| crystal | case | method | remark | out-of-plane polar cation-anion offset in cation plane 1 [Å] | out-of-plane polar cation-anion offset in cation plane 2 [Å] | out-of-plane polar cation-anion offset in cation plane 3 [Å] | out-of-plane polar cation-anion offset in cation plane 4 [Å] | out-of-plane polar cation-anion offset in cation plane 5 [Å] | out-of-plane polar cation-anion offset in cation plane 6 [Å] |
|---|---|---|---|---|---|---|---|---|---|
| a shorted capacitor of wurtzite AlN (0001) between Ta(111) electrodes | 8 cation planes thick, bcc Ta strained to fit the film, abrupt single-domain model, planes counted from the interface that the polarization points away from | r2SCAN+rVV10 | not checked against measurements; an electrode reconstructed | 0.58 | 0.59 | 0.59 | 0.59 | 0.59 | 0.59 |
| a shorted capacitor of tetragonal (P4mm) KNbO3 (001) between Pd(001) electrodes | 16 cation planes thick, ending in NbO2 below and KO above, fcc Pd strained to fit the film, abrupt single-domain model, polarized toward the top interface, planes counted from the interface that the polarization points away from | r2SCAN+rVV10 | not checked against measurements | 0.10 | 0.14 | 0.18 | 0.13 | 0.18 | 0.12 |
| wurtzite AlN(0001) capacitor with shorted IrAl(110) electrodes | 8 cation planes thick, CsCl-type IrAl strained to fit the film, abrupt single-domain model, planes counted from the interface that the polarization points away from | r2SCAN+rVV10 | not checked against measurements; the electrode is strained by up to 5.8% | 0.57 | 0.59 | 0.59 | 0.59 | 0.59 | 0.59 |
| shorted SrRuO3(001)/BaTiO3(001)/SrRuO3(001) MFM stack (tetragonal P4mm ferroelectric, SrO electrode termination) | 17 cation planes thick, ending in TiO2, at -3% biaxial strain, cubic perovskite SrRuO3 strained to fit the film, abrupt single-domain model, planes counted from the interface that the polarization points away from | r2SCAN+rVV10 | not checked against measurements | 0.17 | 0.19 | 0.19 | 0.18 | 0.19 | 0.17 |
| wurtzite ZnO(0001) sandwiched between short-circuited Ru(0001) electrodes | 8 cation planes thick, hcp Ru strained to fit the film, abrupt single-domain model, planes counted from the interface that the polarization points away from | r2SCAN+rVV10 | not checked against measurements | 0.65 | 0.65 | 0.65 | 0.65 | 0.64 | 0.65 |
| a shorted capacitor of wurtzite Al0.67Sc0.33N (0001) between Ti-ended TiN(111) electrodes | 8 cation planes thick, ordered alloy with zigzag chains of the rarer cation, rock-salt TiN strained to fit the film, abrupt single-domain model, with 2/3 N added for each outermost cation at its top interface, polarized away from the top interface, planes counted from the interface that the polarization points away from | r2SCAN+rVV10 | not checked against measurements; the electrode is strained by up to 5.6%; an electrode reconstructed | 0.50 | 0.50 | 0.51 | 0.51 | 0.50 | 0.50 |
| wurtzite AlN(0001) sandwiched between short-circuited Ru(0001) electrodes | 12 cation planes thick, hcp Ru strained to fit the film, abrupt single-domain model, planes counted from the interface that the polarization points away from | r2SCAN+rVV10 | not checked against measurements | 0.57 | 0.59 | 0.59 | 0.59 | 0.59 | 0.59 |
| metal-ferroelectric-metal stack of (111)-oriented Pca2_1 Hf0.5Zr0.5O2 and Ni(111) electrodes at zero bias | 6 cation planes thick, ordered alloy, fcc Ni strained to fit the film, abrupt single-domain model, polarization counted from cubic fluorite, planes counted from the interface that the polarization points away from | r2SCAN+rVV10 | not checked against measurements | 0.15 | 0.17 | 0.17 | 0.17 | 0.17 | 0.20 |
| wurtzite Al0.67Sc0.33N(0001) film sandwiched between two Pt(111) electrodes under short-circuit boundary conditions | 8 cation planes thick, ordered alloy with zigzag chains of the rarer cation, fcc Pt strained to fit the film, abrupt single-domain model, with 1/3 N removed for each outermost cation at its top interface, polarized toward the top interface, planes counted from the interface that the polarization points away from | r2SCAN+rVV10 | not checked against measurements | 0.39 | 0.46 | 0.45 | 0.45 | 0.46 | 0.46 |
| shorted SrMoO3(001)/PbZr0.5Ti0.5O3(001)/SrMoO3(001) MFM stack (tetragonal P4mm ferroelectric, SrO electrode termination) | 17 cation planes thick, ending in (Zr,Ti)O2, ordered alloy, cubic perovskite SrMoO3 strained to fit the film, abrupt single-domain model, planes counted from the interface that the polarization points away from | r2SCAN+rVV10 | not checked against measurements | 0.33 | 0.38 | 0.29 | 0.38 | 0.29 | 0.38 |
| a shorted capacitor of polar (Pca21) HfO2 (111) between Si-ended NiSi2(111) electrodes | 6 cation planes thick, fluorite-type NiSi2 strained to fit the film, abrupt single-domain model, polarization counted from cubic fluorite, planes counted from the interface that the polarization points away from | r2SCAN+rVV10 | not checked against measurements; the electrode is strained by up to 6.5% | 0.15 | 0.19 | 0.19 | 0.19 | 0.19 | 0.23 |
| shorted SrRuO3(001)/PbTiO3(001)/SrRuO3(001) MFM stack (tetragonal P4mm ferroelectric, SrO electrode termination) | 17 cation planes thick, ending in TiO2, cubic perovskite SrRuO3 strained to fit the film, abrupt single-domain model, with Sn in place of all the outermost cations at its top interface, polarized away from the top interface, planes counted from the interface that the polarization points away from | r2SCAN+rVV10 | not checked against measurements | 0.38 | 0.26 | 0.18 | 0.26 | 0.20 | 0.25 |
| a shorted capacitor of wurtzite Al0.67Sc0.33N (0001) on Ti-ended TiN(111) and under Al(111) | 8 cation planes thick, ordered alloy with zigzag chains of the rarer cation, rock-salt TiN and fcc Al strained to fit the film, abrupt single-domain model, polarized away from the top interface, planes counted from the interface that the polarization points away from | r2SCAN+rVV10 | not checked against measurements; the bottom electrode is strained by up to 5.6%; an electrode reconstructed | 0.51 | 0.53 | 0.53 | 0.53 | 0.53 | 0.53 |
| (0001)-oriented wurtzite Ga0.67Sc0.33N between short-circuited nitrogen-terminated TaN(111) electrodes | 8 cation planes thick, ordered alloy with zigzag chains of the rarer cation, rock-salt TaN strained to fit the film, abrupt single-domain model, planes counted from the interface that the polarization points away from | r2SCAN+rVV10 | not checked against measurements; the electrode is strained by up to 6.5%; an electrode reconstructed | 0.51 | 0.56 | 0.58 | 0.58 | 0.58 | 0.58 |
| shorted MIM structure with TiN(001) plates and a (001)-oriented P4mm KNbO3 insulator | 17 cation planes thick, ending in NbO2, rock-salt TiN strained to fit the film, abrupt single-domain model, planes counted from the interface that the polarization points away from | r2SCAN+rVV10 | not checked against measurements; the electrode is strained by up to 6.0% | 0.24 | 0.15 | 0.19 | 0.12 | 0.17 | 0.10 |
| a shorted capacitor of polar (Pca21) Hf0.5Zr0.5O2 (111) between Ru(0001) electrodes | 6 cation planes thick, ordered alloy, hcp Ru strained to fit the film, abrupt single-domain model, polarization counted from cubic fluorite, with 1/2 N added for each outermost cation at its top interface, polarized toward the top interface, planes counted from the interface that the polarization points away from | r2SCAN+rVV10 | not checked against measurements | 0.17 | 0.19 | 0.19 | 0.19 | 0.19 | 0.23 |
| short-circuited Pt/PbTiO3/Pt heterostructure (tetragonal P4mm film, all layers (001)-oriented) | 16 cation planes thick, ending in TiO2 below and PbO above, fcc Pt strained to fit the film, abrupt single-domain model, polarized away from the top interface, planes counted from the interface that the polarization points away from | r2SCAN+rVV10 | not checked against measurements | 0.41 | 0.25 | 0.34 | 0.27 | 0.34 | 0.27 |
| (0001)-oriented wurtzite AlN between short-circuited tantalum-terminated TaC(111) electrodes | 8 cation planes thick, rock-salt TaC strained to fit the film, abrupt single-domain model, planes counted from the interface that the polarization points away from | r2SCAN+rVV10 | not checked against measurements | 0.55 | 0.57 | 0.57 | 0.57 | 0.57 | 0.57 |
| metal–ferroelectric–metal stack (P4mm BaTiO3 (001) film, RuO2 (110) electrodes with O termination, short-circuited) | 11 cation planes thick, ending in BaO, rutile RuO2 strained to fit the film, single domain, planes counted from the interface that the polarization points away from | r2SCAN+rVV10 | not checked against measurements; an interface reacted | 0.50 | 0.18 | 0.05 | 0.10 | 0.08 | 0.09 |
| a shorted capacitor of wurtzite AlN (0001) between Re(0001) electrodes | 8 cation planes thick, hcp Re strained to fit the film, abrupt single-domain model, planes counted from the interface that the polarization points away from | r2SCAN+rVV10 | not checked against measurements | 0.58 | 0.59 | 0.59 | 0.59 | 0.59 | 0.59 |
| metal-ferroelectric-metal stack of (111)-oriented Pca2_1 HfO2 and Cu(111) electrodes at zero bias | 6 cation planes thick, fcc Cu strained to fit the film, abrupt single-domain model, polarization counted from cubic fluorite, planes counted from the interface that the polarization points away from | r2SCAN+rVV10 | not checked against measurements; the electrode is strained by up to 6.2%; an electrode reconstructed | 0.14 | 0.16 | 0.16 | 0.16 | 0.16 | 0.19 |
| wurtzite Al0.67Sc0.33N(0001) film sandwiched between two Al(111) electrodes under short-circuit boundary conditions | 8 cation planes thick, ordered alloy with zigzag chains of the rarer cation, fcc Al strained to fit the film, abrupt single-domain model, with 1 N added for each outermost cation at its top interface, polarized away from the top interface, planes counted from the interface that the polarization points away from | r2SCAN+rVV10 | not checked against measurements; an electrode reconstructed | 0.48 | 0.49 | 0.48 | 0.48 | 0.49 | 0.48 |
| wurtzite Al0.67Sc0.33N(0001) film sandwiched between two Ir(110) electrodes under short-circuit boundary conditions | 8 cation planes thick, ordered alloy with zigzag chains of the rarer cation, fcc Ir strained to fit the film, abrupt single-domain model, planes counted from the interface that the polarization points away from | r2SCAN+rVV10 | not checked against measurements | 0.43 | 0.48 | 0.48 | 0.48 | 0.48 | 0.48 |
| shorted capacitor of wurtzite Al0.67Sc0.33N (0001) on Pt(111) and under Al(111) | 8 cation planes thick, ordered alloy with zigzag chains of the rarer cation, fcc Pt and fcc Al strained to fit the film, abrupt single-domain model, polarized toward the top interface, planes counted from the interface that the polarization points away from | r2SCAN+rVV10 | not checked against measurements | 0.41 | 0.48 | 0.48 | 0.48 | 0.48 | 0.48 |